Calculated properties

cubic lithium yttrium iron hydride LiYFeH$_{6}$ [F$\bar{4}$3m, no. 216]
functional: r2SCAN meta-GGA
density ρ: 3.61 g/cm^3
energy relative to competing phases: -84 meV per atom
crystal binding energy relative to isolated atoms: 3.25 eV/atom

monoclinic Cd$_{2}$SrTeO$_{6}$ [P2$_{1}$, no. 4]
functional: r2SCAN+rVV10
density ρ: 6.84 g/cm^3
energy relative to competing phases: 20 meV per atom
crystal binding energy relative to isolated atoms: 4.21 eV/atom

hexagonal NaGeCl$_{3}$ [P6$_{3}$, no. 173]
functional: rev-vdW-DF2
density ρ: 2.52 g/cm^3
energy relative to competing phases: 21 meV per atom

tetragonal HgTl$_{2}$SiTe$_{4}$ [I$\bar{4}$2m, no. 121]
functional: r2SCAN+rVV10
density ρ: 7.58 g/cm^3
energy relative to competing phases: -26 meV per atom
crystal binding energy relative to isolated atoms: 2.79 eV/atom
experiment: density 7.687 g/cm³ (tetragonal, X-ray density)

tetragonal AcOI [P4/nmm, no. 129]
functional: rev-vdW-DF2
density ρ: 7.38 g/cm^3
energy relative to competing phases: -179 meV per atom

monoclinic manganese chromium oxide MnCr$_{2}$O$_{6}$ [P2$_{1}$/c, no. 14]
functional: r2SCAN+U
density ρ: 5.00 g/cm^3
energy relative to competing phases: 9 meV per atom
density of states at the Fermi level: 0.14 per eV per atom

tetragonal TaIr$_{7}$ intermetallic [P4/mmm, no. 123]
functional: r2SCAN meta-GGA
density ρ: 21.77 g/cm^3
crystal binding energy relative to isolated atoms: 7.53 eV/atom
density of states at the Fermi level: 0.78 per eV per atom

monoclinic potassium cobalt fluoride K$_{3}$CoF$_{6}$ [C2/m, no. 12]
functional: r2SCAN+U
density ρ: 2.91 g/cm^3
energy relative to competing phases: 24 meV per atom
experiment: K3CoF6 (phase not stated): density 3.11 g/cm³

Th2AsN2 [P-3m1]
functional: r2SCAN meta-GGA
density ρ: 9.06 g/cm^3
crystal binding energy relative to isolated atoms: 6.56 eV/atom
density of states at the Fermi level: 0.49 per eV per atom

tetragonal NaBF$_{4}$ [I$\bar{4}$2m, no. 121]
functional: DFT (PBE)
density ρ: 2.40 g/cm^3
energy relative to competing phases: 7 meV per atom
crystal binding energy relative to isolated atoms: 4.94 eV/atom
experiment: NaBF4 (phase not stated): density 2.47 g/cm³ (298 K, orthorhombic crystals)

orthorhombic cesium cadmium aluminum telluride CsCdAlTe$_{3}$ [C222$_{1}$, no. 20]
functional: r2SCAN meta-GGA
density ρ: 4.55 g/cm^3

BaNi2V2O8 [R-3]
functional: r2SCAN+rVV10
density ρ: 5.03 g/cm^3
crystal binding energy relative to isolated atoms: 5.86 eV/atom

orthorhombic barium gold selenide BaAu$_{2}$Se$_{2}$ [Fmmm, no. 69]
functional: r2SCAN+rVV10
density ρ: 8.78 g/cm^3
crystal binding energy relative to isolated atoms: 4.00 eV/atom

BaCu2S2 [I4/mmm]
functional: r2SCAN meta-GGA
density ρ: 5.71 g/cm^3
energy relative to competing phases: 12 meV per atom
crystal binding energy relative to isolated atoms: 4.26 eV/atom

trigonal strontium magnesium phosphide SrMg$_{2}$P$_{2}$ [P$\bar{3}$m1, no. 164]
functional: r2SCAN meta-GGA
density ρ: 2.83 g/cm^3

trigonal rubidium palladium carbide Rb$_{2}$PdC$_{2}$ [P$\bar{3}$m1, no. 164]
functional: r2SCAN meta-GGA
density ρ: 3.78 g/cm^3
energy relative to competing phases: -14 meV per atom
crystal binding energy relative to isolated atoms: 4.21 eV/atom

orthorhombic IrTe$_{2}$Br [Pmma, no. 51]
functional: r2SCAN+rVV10
density ρ: 7.41 g/cm^3
energy relative to competing phases: 85 meV per atom
crystal binding energy relative to isolated atoms: 3.79 eV/atom

PaOF3 [Cm]
functional: r2SCAN+rVV10
density ρ: 7.68 g/cm^3
crystal binding energy relative to isolated atoms: 6.49 eV/atom

triclinic NbKr$_{2}$Br$_{5}$ [P$\bar{1}$, no. 2], no spin
functional: r2SCAN+rVV10
density ρ: 4.06 g/cm^3
crystal binding energy relative to isolated atoms: 2.55 eV/atom

orthorhombic sodium iron chloride NaFeCl$_{4}$ [P2$_{1}$2$_{1}$2$_{1}$, no. 19]
functional: r2SCAN+rVV10
density ρ: 2.45 g/cm^3
energy relative to competing phases: -9 meV per atom
crystal binding energy relative to isolated atoms: 3.38 eV/atom

Cs3Mn2Cl9 [P1]
functional: r2SCAN+U+rVV10
density ρ: 3.45 g/cm^3

RbCrCl3 [P21/c]
functional: r2SCAN+rVV10
density ρ: 3.16 g/cm^3
energy relative to competing phases: 20 meV per atom
crystal binding energy relative to isolated atoms: 3.54 eV/atom

rhombohedral cobalt oxide CoO [R3m, no. 160]
functional: r2SCAN+U
density ρ: 5.61 g/cm^3
energy relative to competing phases: 175 meV per atom
density of states at the Fermi level: 0.28 per eV per atom
experiment: CoO (rock salt, Fm-3m): density 6.438 g/cm³ (299 K, X-ray density)

rhombohedral LiAsF$_{6}$ [R$\bar{3}$, no. 148]
functional: r2SCAN+rVV10
density ρ: 3.70 g/cm^3
energy relative to competing phases: -141 meV per atom
crystal binding energy relative to isolated atoms: 3.88 eV/atom

hexagonal niobium osmium silicide NbOsSi [P$\bar{6}$2m, no. 189], no spin
functional: DFT (PBE)
density ρ: 11.44 g/cm^3
crystal binding energy relative to isolated atoms: 7.20 eV/atom
density of states at the Fermi level: 0.84 per eV per atom

huntite (CaMg$_{3}$C$_{4}$O$_{12}$)
functional: DFT (PBE)
density ρ: 2.78 g/cm^3
energy relative to competing phases: 4 meV per atom
crystal binding energy relative to isolated atoms: 5.86 eV/atom
experiment: density 2.88 g/cm³ (huntite, X-ray)

Be9BO9N [Cm]
functional: r2SCAN meta-GGA
density ρ: 3.05 g/cm^3
crystal binding energy relative to isolated atoms: 6.26 eV/atom

hexagonal platinum tin silicide Pt$_{6}$Sn$_{2}$Si [P$\bar{6}$2m, no. 189]
functional: r2SCAN meta-GGA
density ρ: 16.06 g/cm^3
energy relative to competing phases: 107 meV per atom
crystal binding energy relative to isolated atoms: 5.50 eV/atom
density of states at the Fermi level: 0.19 per eV per atom

trigonal ZnCo$_{2}$GeSi [P3m1, no. 156]
functional: r2SCAN meta-GGA
density ρ: 7.46 g/cm^3
energy relative to competing phases: 119 meV per atom
crystal binding energy relative to isolated atoms: 4.02 eV/atom
density of states at the Fermi level: 0.52 per eV per atom

FeF3 [I4/mcm]
functional: r2SCAN+U
density ρ: 3.38 g/cm^3
experiment: FeF3 (D0_12, R-3c): density 3.52 g/cm³

LiMn2F6 [P21/c]
functional: DFT (PBE)
density ρ: 3.55 g/cm^3
energy relative to competing phases: -1 meV per atom
crystal binding energy relative to isolated atoms: 4.35 eV/atom
density of states at the Fermi level: 0.15 per eV per atom

monoclinic B$_{2}$SeS$_{2}$ [Cm, no. 8]
functional: r2SCAN+rVV10
density ρ: 2.17 g/cm^3
crystal binding energy relative to isolated atoms: 4.66 eV/atom